Simulation summary

| compound | space group | functional | volume [Å³ per atom] |
|---|---|---|---|
| FeTi2S2Se2 | C2/m, no. 12 | MACE-MPA-0 (machine-learned potential) | 17 |
| ordered SrZr0.5Ti0.5O3 | Fm-3m, no. 225 | DFT (PBE) | 13 |
| ordered In0.5Ga0.5P | Pmn21, no. 31 | DFT (PBEsol) | 23 |
| ordered Ga0.5Al0.5Bi | P3m1, no. 156 | r2SCAN meta-GGA | 32 |